cubic Y2O3 [Ia-3], vacancy of Y next to interstitial H, charge -2, C1 symmetry, local vibrational mode: the 3rd highest of 3 found about its light atoms, a bend or wag of H across its bond to O by r2SCAN (remark: its lab check passed, but had no case like this) -> ¹⁶O → ¹⁸O isotope shift of the harmonic frequency for a nearby O atom -3.3 cm^-1
wurtzite GaN [P63mc], B on Ga's site next to Sc on Ga's site, charge +1, Cs symmetry, local vibrational mode: the 6th highest of 8, in a phonon gap by r2SCAN (remark: its lab check passed, but had no case like this) -> change in harmonic wavenumber when the defect's boron-11 atom is replaced by boron-10 5.1 cm^-1
GaAs, Mg–H complex (Mg_Ga–H_i), charge 0, Cs symmetry, local vibrational mode: the highest of 5, mainly a stretch of As-H by r2SCAN (remark: the cell may be too small; rough, as the stretch pulls hard on its neighbours) -> H→D isotope shift of the defect's harmonic vibrational frequency -652.9 cm^-1, harmonic isotopic frequency ratio ω_H/ω_D (D substituted for the H atom of the defect) 1.406
4H-SiC, substitutional vanadium impurity at the Si site neighboring the C self-interstitial, 4H polytype, charge +3, Cs symmetry, local vibrational mode: the 2nd highest of 4 by r2SCAN (remark: may lie within the host's longitudinal optical band) -> harmonic isotope shift ν(¹³C) − ν(¹²C) for substitution of the defect C atom -3.5 cm^-1
monoclinic HfO2, Ca–N complex (Ca_Hf–N_O), charge +3, at a 3-fold site of O, C1 symmetry, local vibrational mode: the 2nd highest of 2 by r2SCAN (remark: its lab check passed, but had no case like this; the structure may be metastable in r2SCAN; may lie within the host's longitudinal optical band) -> ν_harm(¹⁵N) − ν_harm(¹⁴N) for isotopic substitution of the defect N -17.1 cm^-1
InP, O–P complex (O_P–P_In), charge +3, C3v symmetry, local vibrational mode: the 5th highest of 5 found about its light atoms, 2-fold degenerate, in a phonon gap by r2SCAN (remark: its lab check passed, but had no case like this) -> isotopic shift in harmonic frequency when the defect's ¹⁶O is replaced by ¹⁸O -2.7 cm^-1
GaP, Si–vacancy complex (Si_Ga–Vac_Ga), charge 0, Cs symmetry, local vibrational mode: the 2nd highest of 4 by r2SCAN (remark: the ground state's spin is unsure; a nearby empty level may soften the modes too much) -> isotopic shift Δν in the harmonic approximation (³⁰Si relative to ²⁸Si at the Si atom of the defect) -7.9 cm^-1
hexagonal La2O3 [P-3m1], Zr on La's site next to interstitial O, charge +1, at a 6-fold site of O, C1 symmetry, local vibrational mode: the only one found about its light atoms, mainly a stretch of O-O by r2SCAN (remark: its lab check passed, but had no case like this) -> isotopic shift in harmonic frequency when the defect's ¹⁶O is replaced by ¹⁸O -26.6 cm^-1, Δω_harm (¹⁶O → ¹⁸O, one O at 1.46 Å from the defect O) -24.8 cm^-1